DFT results

At the PET-OMat-S+D3(BJ) (machine-learned potential) level, monoclinic HfSn2S6 (C2/m, no. 12) (at 6 GPa) shows a volume of 19.8 Å3/atom.

According to PW91, a two-dimensional crystal of NiO (ε_biax = +2% in plane) has a work function φ of 5.10 eV.

According to CHGNet 0.3.0 (machine-learned potential), orthorhombic LiGePO5 (Pnma, no. 62) (remark: without LO-TO splitting) has a top zone-centre optical mode of 1067 cm^-1.

At the GLLB-SC level, triclinic Ga3Al3AsP5 (P1, no. 1) (at 1 GPa) shows an electron effective mass m* of 0.36 mₑ.

At the GGA-PBE level, rhombohedral Sc3GaAlN5 (R3m, no. 160) shows a stiffness matrix element C13 of 88.32 GPa, a stiffness matrix element C33 of 440.3 GPa, a stiffness matrix element C44 of 101.9 GPa, a polycrystalline Poisson's ratio ν (Hill average) of 0.258, a longitudinal sound velocity v_l (polycrystalline) of 8.792 km/s and a v_t (polycrystal) of 5.023 km/s.

According to EAM (force field), hcp Ag (P6_3/mmc, no. 194) (uniaxial [0001] strain of +1%) has a ΔE vs. the undeformed cell of 0.743 meV per atom and a uniaxial normal stress (compression negative) of 1.384 GPa.

According to PBE+rVV10L, hexagonal ordered Ta0.5Nb0.5N (P-6, no. 174) has a density of electronic states g(E) within roughly 0.4 eV on either side of the Fermi level of 0.124 states/eV per atom.

At the LAK level, MnFe2Pt4Ni5 (Pmmm) (remark: doubtful: it includes the strain energy of another functional's geometry) shows a heat of formation of -0.32 eV/atom.

At the GGA-PBE level, trigonal Ti2VCu3 (P3m1, no. 156) (at 6 GPa) shows a density of electronic states g(E) within roughly 0.2 eV on either side of the Fermi level of 0.823 states/eV per atom.

At the GGA-PBE level, tetragonal KYTi2O6 (P4/mmm, no. 123) (at 1.5 GPa) shows a relative volume change of -0.840 %.

At the PET-OMAD-S (machine-learned potential) level, orthorhombic Ga4Al2P5As (Pmm2, no. 25) shows a volume of 20.6 Å3/atom.

According to PET-MAD-S 1.6 (machine-learned potential), tetragonal Nb2S5 (I4/mmm, no. 139) has a volume of 34.3 Å3/atom.